Al3Sc (scandium trialuminide) in Pm-3m, L12 phase, uniaxially compressed along [110] with the remaining stresses relaxed to zero by r2SCAN -> ε_trans along [001] at ε_axial = −0.8% 0.1 %, ε_trans along [001] at ε_axial = −2% 0.3 %, ε_trans along [001] at ε_axial = −4% 0.7 %, ε_trans along [001] at ε_axial = −6% 1.0 %, ε_trans along [001] at ε_axial = −8% 1.4 %, ε_trans along [001] at ε_axial = −10% 1.7 %
product complex of the gas-phase protolysis MnCp2 + HCl → MnCpCl + CpH, sextet by PBE0-D3(BJ)//ωB97X-D3(BJ) (remark: not checked against measurements; a ground state's spin is unsure) -> H(298 K) − ΣH(free reactants, 298 K) -88.7 kJ/mol
the aqueous cleavage of the Hf-O bond of Hf(OH)3-OZr(OH)3 (a cluster model of doped or mixed HfO2) by HF with H3O⁺, 3 further explicit waters, etchant at 1 mol/L, its parts already together, a path on which the metal first binds the new group by r2SCAN-D4/SMD//B3LYP-D4 (remark: this method missed its lab check; the change with temperature is unreliable; the metal has fewer neighbors than in many solids, so may react far more easily than its film; the metal may hold too few waters; ωB97M-V's barriers on metals are below measured ones; forms with a further bridge, which can be much lower, were left out) -> log10 of the Eyring rate constant per bond (s⁻¹) at 80 °C and 1 M preassociated etchant 4.8
the fourth transition state in the aqueous cleavage of the Si-N bond of SiF3-NHSi(CH3)3 (a cluster model of SiCN) by HF, 3 further explicit waters, etchant at 1 mol/L, associative path; at this point: Si-N breaks and H transfer by B3LYP-D4/C-PCM -> Si–N distance to the leaving group 3.318 Å, unsigned wavenumber of the imaginary mode 54 cm⁻¹
amorphous In-Zn oxide (In:Zn = 2:1), O atom (bonded to 3 In and 1 Zn; 2.47 Å from the defect) at an O vacancy with one H 3.3 Å away (charge -1; as H on metal; the missing O was bonded to 3 In and 1 Zn; the metals nearest to the vacant site are In at 1.8 Å, In at 1.9 Å, In at 2.0 Å, In at 3.4 Å and In at 3.5 Å) by HSE06 on r2SCAN geometries (remark: such values missed their lab check; a learned potential made the glass; metals trap two of the electrons, and in HSE06 such forms are almost never as stable as charge +1) -> ¹⁷O quadrupole coupling C_Q (eQV_zz/h) 3.69 MHz
the reaction HCOOH* → HCO* + OH* on Ru(0001) precovered with 1.9 chd per nm², 1.59 nm² cell, chd: 1,3-cyclohexadiene by harmonic transition-state theory on r2SCAN+rVV10//rev-vdW-DF2 (remark: the same calculation in rev-vdW-DF2 missed its lab check on clean surfaces' barriers; any barrier to entering the layer is left out) -> log10 of the reactive uptake coefficient at 300 °C, excluding site blocking by the layer 0.0
interstitial oxygen near the interface between amorphous Al2O3 and the underlying amorphous In3GaZn2O8, 2.2 Å from interface 1 inside amorphous Al2O3, coordinated by 1 Al + 1 In + 1 O in the +2 charge state and by 2 Al + 1 In in the -2 state by HSE06 (remark: one site in one model; not converged with the cell's size; this method missed its lab check; includes rebonding) -> ΔQ = (Σ mi ΔR_i²)^½ between charge states 0 and -1 9.6 amu^½ Å
cubic yttrium oxide in Ia-3, Al–Al defect pair (Al_Y–Al_Y), lowest-energy configuration for each charge state by r2SCAN (remark: not checked against measurements) -> relaxation volume in charge state 0 -25.8 Å3, lower bound over defect orientations of the formation energy change per unit tensile biaxial strain in the (001) plane, defect charge 0 177 meV/%, largest (most positive or least negative) strain derivative of the formation energy among defect orientations, (001) biaxial tension, q = 0 336 meV/%, lowest slope of formation energy vs. tensile strain among defect orientations, uniaxial stress along [110], charge 0 31 meV/%, maximum ∂E_form/∂ε over orientations, uniaxial tension along [110] with lateral relaxation, charge state 0 188 meV/%